Computed values

With r2SCAN meta-GGA, we obtain for the Bi (0001) surface in P63/mmc (10.4 Å film) a ⟨dNN⟩ of 3.121 Å, an extent of the slab's atomic coordinates along the surface normal of 6.497 Å and a shortest interatomic distance d_min of 3.121 Å. Calculations on the (010) surface of SrScCuTe3 in P21/m (8.4 Å film) with HSE06 hybrid DFT yield a ⟨dNN⟩ of 2.755 Å, an extent of the slab's atomic coordinates along the surface normal of 7.515 Å and a shortest interatomic distance d_min of 2.552 Å. Calculations on the MnGa2O4 (110) surface in C2/m (5.7 Å film) with HSE06 hybrid DFT (remark: not the ground state) yield a ⟨dNN⟩ of 1.857 Å, an extent of the slab's atomic coordinates along the surface normal of 4.487 Å and a shortest interatomic distance d_min of 1.783 Å. With HSE06 hybrid DFT, we obtain for the Cd3Hg2SeTe4 (100) surface in Imm2 (9.1 Å film) a ⟨dNN⟩ of 2.738 Å, an extent of the slab's atomic coordinates along the surface normal of 7.579 Å and a shortest interatomic distance d_min of 2.613 Å. Calculations on the Hf2PtGa2 (100) surface in C2/m (9.0 Å film) with r2SCAN meta-GGA yield a ⟨dNN⟩ of 2.646 Å, an extent of the slab's atomic coordinates along the surface normal of 8.075 Å and a shortest interatomic distance d_min of 2.507 Å. Calculations on the Y2SnTe4 (001) surface in C2/m (13.5 Å film) with r2SCAN meta-GGA yield a ⟨dNN⟩ of 2.928 Å, an extent of the slab's atomic coordinates along the surface normal of 13.09 Å and a shortest interatomic distance d_min of 2.836 Å. With r2SCAN meta-GGA, we obtain for the Fe2Co2PtNi (11-20) surface in P-3m1 (8.1 Å film) a ⟨dNN⟩ of 2.424 Å, an extent of the slab's atomic coordinates along the surface normal of 6.204 Å and a shortest interatomic distance d_min of 2.381 Å. With r2SCAN meta-GGA, we obtain for the Sc2Pd3Al (10-10) surface in P-3m1 (7.8 Å film) a ⟨dNN⟩ of 2.631 Å, an extent of the slab's atomic coordinates along the surface normal of 6.578 Å and a shortest interatomic distance d_min of 2.546 Å. With DFT (PBEsol), we obtain for the (010) surface of ZrTiMo2C4 in C2/m (7.7 Å film) a ⟨dNN⟩ of 2.075 Å, an extent of the slab's atomic coordinates along the surface normal of 6.243 Å and a shortest interatomic distance d_min of 1.972 Å. Calculations on the rhombohedral HoOF (0001) surface (18.8 Å film) with DFT (PBEsol) yield a ⟨dNN⟩ of 2.290 Å, an extent of the slab's atomic coordinates along the surface normal of 17.08 Å and a shortest interatomic distance d_min of 2.237 Å. Calculations on a sheet of YInSe3 in P3m1 (3 layers) with r2SCAN+D3(BJ) yield a ⟨dNN⟩ of 2.640 Å, a distance between the outermost atomic planes of 26.30 Å and an average spacing between neighboring layers of 9.779 Å. Calculations on a (10-10)-oriented film of Sr6RhSb2 (about 8 Å thick (on the ordered crystal's own axes), with Ca for the outermost Sr) with DFT (PBEsol) yield a ⟨dNN⟩ of 3.133 Å, a distance between the outermost atomic planes of 5.665 Å and a nearest-neighbor distance between a substituted site and the rest of the film of 3.051 Å. Calculations on the FrRuF6 (11-20) surface in R-3m (4.1 Å film) with HSE06 hybrid DFT yield a ⟨dNN⟩ of 2.019 Å, an extent of the slab's atomic coordinates along the surface normal of 2.588 Å and a shortest interatomic distance d_min of 1.852 Å. Calculations on the (010) surface of Ag3Al5 in Cm (5.8 Å film) with r2SCAN meta-GGA yield a ⟨dNN⟩ of 2.662 Å, an extent of the slab's atomic coordinates along the surface normal of 4.418 Å and a shortest interatomic distance d_min of 2.610 Å. Calculations on a (100) film of AuIn8Bi2 (about 8 Å thick (on the ordered crystal's own axes), with Ag for the outermost In) with DFT (PBEsol) yield a ⟨dNN⟩ of 2.953 Å, a distance between the outermost atomic planes of 5.008 Å and a nearest-neighbor distance between a substituted site and the rest of the film of 2.895 Å. With r2SCAN meta-GGA, we obtain for the TiHf2NbO8 (100) surface in Cmmm (10.1 Å film) a ⟨dNN⟩ of 1.956 Å, an extent of the slab's atomic coordinates along the surface normal of 9.325 Å and a shortest interatomic distance d_min of 1.886 Å.